Relaxed structures from a DFT study of the reaction MoCp2Cl2* → Mo(cyclo[CCHCHCHCH])CpCl2* + H* on Mo(110) precovered with 11.4 Si per nm²

They can include metastable forms and reference structures, such as a clean host or a free molecule. Learned potentials proposed many of the starting structures, and made any amorphous part.

A slab (Mo100Si20), relaxed in rev-vdW-DF2 with the first 50 atoms held:
120
Lattice="13.6343 0 0 -4.5448 12.8545 0 0 0 27.5" pbc="T T F"
Mo 0 0 6
Mo 2.727 0 6
Mo 5.454 0 6
Mo 8.181 0 6
Mo 10.907 0 6
Mo -0.909 2.571 6
Mo 1.818 2.571 6
Mo 4.545 2.571 6
Mo 7.272 2.571 6
Mo 9.998 2.571 6
Mo -1.818 5.142 6
Mo 0.909 5.142 6
Mo 3.636 5.142 6
Mo 6.363 5.142 6
Mo 9.089 5.142 6
Mo -2.727 7.713 6
Mo 0 7.713 6
Mo 2.727 7.713 6
Mo 5.454 7.713 6
Mo 8.181 7.713 6
Mo -3.636 10.284 6
Mo -0.909 10.284 6
Mo 1.818 10.284 6
Mo 4.545 10.284 6
Mo 7.272 10.284 6
Mo 0.909 1.286 8.226
Mo 3.636 1.286 8.226
Mo 6.363 1.286 8.226
Mo 9.089 1.286 8.226
Mo 11.816 1.286 8.226
Mo 0 3.856 8.226
Mo 2.727 3.856 8.226
Mo 5.454 3.856 8.226
Mo 8.181 3.856 8.226
Mo 10.907 3.856 8.226
Mo -0.909 6.427 8.226
Mo 1.818 6.427 8.226
Mo 4.545 6.427 8.226
Mo 7.272 6.427 8.226
Mo 9.999 6.427 8.226
Mo -1.818 8.998 8.226
Mo 0.909 8.998 8.226
Mo 3.636 8.998 8.226
Mo 6.363 8.998 8.226
Mo 9.089 8.998 8.226
Mo -2.727 11.569 8.226
Mo 0 11.569 8.226
Mo 2.727 11.569 8.226
Mo 5.454 11.569 8.226
Mo 8.181 11.569 8.226
Mo 1.814 2.55 10.445
Mo 9.997 2.545 10.449
Mo 12.729 2.549 10.449
Mo -1.816 5.138 10.418
Mo 0.913 5.143 10.436
Mo 3.64 5.149 10.436
Mo 6.365 5.133 10.429
Mo 9.096 5.147 10.435
Mo -0.002 7.717 10.418
Mo 2.721 7.707 10.435
Mo 5.451 7.721 10.429
Mo 8.176 7.706 10.436
Mo 10.903 7.712 10.436
Mo -3.632 10.305 10.445
Mo -0.912 10.306 10.449
Mo 1.82 10.309 10.448
Mo 2.73 0.01 10.459
Mo 5.454 0.003 10.462
Mo 8.181 0 10.459
Mo 7.272 2.55 10.453
Mo 4.549 2.561 10.467
Mo 4.545 10.305 10.454
Mo 7.267 10.294 10.467
Mo 9.086 12.845 10.459
Mo 6.363 12.852 10.462
Mo 0.036 3.879 12.635
Mo 2.746 3.865 12.606
Mo 5.486 3.896 12.644
Mo 8.233 3.878 12.626
Mo 10.954 3.866 12.6
Mo -0.909 6.427 12.612
Mo 4.553 6.44 12.649
Mo -1.854 8.976 12.635
Mo 0.863 8.989 12.6
Mo 3.583 8.977 12.626
Mo 6.33 8.959 12.644
Mo 9.07 8.989 12.606
Mo 0.872 1.262 12.664
Mo 3.609 1.279 12.69
Mo 6.337 1.278 12.667
Mo 9.061 1.269 12.677
Mo 11.792 1.256 12.659
Mo 1.813 6.432 12.686
Mo 7.263 6.414 12.65
Mo 10.004 6.423 12.686
Mo -2.69 11.593 12.664
Mo 0.024 11.598 12.659
Mo 2.756 11.586 12.676
Mo 5.48 11.576 12.668
Mo 8.207 11.575 12.69
Si -0.785 2.427 14.646
Si 7.342 2.502 14.647
Si -1.033 10.428 14.646
Si 4.473 10.353 14.648
Si 10.214 2.345 14.659
Si 1.918 2.416 14.657
Si 4.72 2.45 14.674
Si 4.119 4.936 14.695
Si 7.697 7.921 14.695
Si 7.096 10.405 14.674
Si 9.897 10.439 14.657
Si 1.604 10.508 14.659
Si 9.945 4.775 14.823
Si -1.148 4.966 14.754
Si -0.669 7.889 14.753
Si 1.871 8.079 14.824
Si 1.653 4.83 14.855
Si 7.47 4.958 14.886
Si 4.346 7.896 14.888
Si 10.165 8.024 14.855
